Simulation summary

With DFT (PBEsol), we obtain for antimony incorporated on the aluminum sublattice (site 1 of 3) in h-TiAl2 (1 in 24) a substitutional energy of 0.85 eV.
Calculations on gallium incorporated on the aluminum sublattice (next to 6 Al, 2 Nb, 2 Ti and 2 W) in TiNbWAl5 (P4/mmm) (1 in 20) with r2SCAN+SOC yield a substitutional energy of 0.17 eV.
Calculations on indium incorporated on the zinc sublattice in ordered BaMg0.75Zn0.25 (P4/mmm) (1 in 4) with hybrid DFT (HSE06) (remark: doubtful) yield a substitutional energy of -0.70 eV.
With DFT (PBEsol), we obtain for tin incorporated on the indium sublattice (site 2 of 3) in In3PAs2 (P21) (1 in 12) (remark: doubtful) a substitutional energy of 0.77 eV.
Calculations on phosphorus incorporated on the tellurium sublattice in WMo3Se6Te2 (P-6m2) (1 in 6) with rVV10 yield a substitutional energy of 0.02 eV.
With hybrid DFT (HSE06), we obtain for thallium incorporated on the mercury sublattice in MgHgZnSe3 (P3m1) (1 in 4) (remark: doubtful: it includes the strain energy of another functional's geometry) a substitutional energy of 0.79 eV.
With DFT (LDA), we obtain for iridium incorporated on the ruthenium sublattice in Sr2CaRuO6 (P21/c) (1 in 4) (remark: doubtful: it includes the strain energy of another functional's geometry) a substitutional energy of 0.64 eV.
With BEEF-vdW, we obtain for hafnium incorporated on the zirconium sublattice (8-fold site) in ZrNiCuAl (P-6m2) (1 in 8) (remark: doubtful: it includes the strain energy of another functional's geometry) a substitutional energy of 0.07 eV.
Calculations on Au substituting for Co in Zr5CoPb3 (P63/mcm) (1 in 4) with DFT (r2SCAN) (remark: doubtful: a missing or small moment may come from starting with too little spin, or none) yield a substitutional energy of -1.11 eV.
Calculations on tantalum incorporated on the indium sublattice in wurtzite indium nitride (P63mc) (1 in 18) with DFT (PBEsol) yield a substitutional energy of -1.85 eV.
Calculations on carbon incorporated on the nitrogen sublattice (site 2 of 5) in CsSrN9 (C2/c) (1 in 36) with DFT (PBEsol) yield a substitutional energy of 2.96 eV.
With PET-OMat-S (machine-learned potential), we obtain for manganese incorporated on the iridium sublattice in NaPbIrH6 (F-43m) (1 in 4) a substitutional energy of 2.10 eV.
Calculations on palladium incorporated on the iridium sublattice (4-fold site) in Mg2MnIr5B2 (P4/mbm) (1 in 20) with r2SCAN+rVV10 (remark: not the ground state; doubtful: it includes the strain energy of another functional's geometry) yield a substitutional energy of 0.35 eV.
Calculations on barium incorporated on the lanthanum sublattice (6-fold site) in La3Al4Si6 (P-3m1) (1 in 12) with r2SCAN+SOC (remark: doubtful: it includes the strain energy of another functional's geometry) yield a substitutional energy of 0.84 eV.
With DFT (r2SCAN), we obtain for phosphorus incorporated on the selenium sublattice in Bi3SeS3 (P21/m) (1 in 4) (remark: doubtful) a substitutional energy of 0.43 eV.
Calculations on tin incorporated on the gallium sublattice in Ta5GaSi2 (Fmmm) (1 in 4) with hybrid DFT (HSE06) (remark: doubtful: it includes the strain energy of another functional's geometry) yield a substitutional energy of 1.05 eV.
Calculations on tin incorporated on the iron sublattice in calcite-type iron borate (R-3c) (1 in 8) with DFT (PBEsol) yield a substitutional energy of -1.20 eV.
With DFT (r2SCAN), we obtain for aluminum incorporated on the gallium sublattice in Zr4GaSi (I422) (1 in 4) a substitutional energy of 0.47 eV.
With hybrid DFT (HSE06), we obtain for lead incorporated on the arsenic sublattice (site 3 of 3) in Ca2NbNi3As4 (C222) (1 in 12) a substitutional energy of 2.08 eV.
Calculations on Cd substituting for In in InGa5P6 (R3) (1 in 4) with PET-OMAD-S (machine-learned potential) yield a substitutional energy of 0.72 eV.
Calculations on bismuth incorporated on the arsenic sublattice in Ca2Rh2As (P-1) (1 in 6) with PET-OMat-S (machine-learned potential) yield a substitutional energy of 1.07 eV.
Calculations on carbon incorporated on the nitrogen sublattice (site 2 of 2) in CdSiN2 (Pna21) (1 in 16) with vdW-DF2 (remark: doubtful: it includes the strain energy of another functional's geometry) yield a substitutional energy of 3.07 eV.
With PET-MAD-S 1.6 (machine-learned potential), we obtain for arsenic incorporated on the tin sublattice (8-fold site) in BaPtSn3 (I4mm) (1 in 15) a substitutional energy of 0.15 eV.
With DFT (r2SCAN), we obtain for tungsten incorporated on the aluminum sublattice in chalcopyrite silver aluminum sulfide (I-42d) (1 in 10) a substitutional energy of 4.44 eV.
With DFT (PBEsol), we obtain for Ag substituting for Pd (4-fold site) in Sr2PtPd3Si4 (C222) (1 in 9) a substitutional energy of 1.31 eV.
With N12, we obtain for antimony incorporated on the germanium sublattice in Ni5SnGe (P4/mmm) (1 in 4) a substitutional energy of 0.64 eV.
Calculations on Te substituting for P (next to 4 Ga) in Ga2Al4N3P3 (P3m1) (1 in 12) with DFT (r2SCAN) (remark: doubtful) yield a substitutional energy of 2.06 eV.
Calculations on Se substituting for As (site 2 of 2) in In4P2AsSb (Cm) (1 in 6) with DFT (LDA) (remark: doubtful: it includes the strain energy of another functional's geometry) yield a substitutional energy of -0.08 eV.
With DFT (PBEsol), we obtain for Cu substituting for Zn in CdZnSeTe (Pmn21) (1 in 8) a substitutional energy of 1.26 eV.
With DFT (r2SCAN), we obtain for lithium incorporated on the magnesium sublattice (site 1 of 2) in Mg3HfAu4 (P4/mmm) (1 in 12) a substitutional energy of 0.17 eV.
With DFT (PBEsol), we obtain for Al substituting for Ta in Ta2GaC MAX phase (P63/mmc) (1 in 16) a substitutional energy of 1.74 eV.
With MACE-MPA-0 (machine-learned potential), we obtain for palladium incorporated on the titanium sublattice in anatase titanium dioxide (I41/amd) (1 in 10) a substitutional energy of 8.91 eV.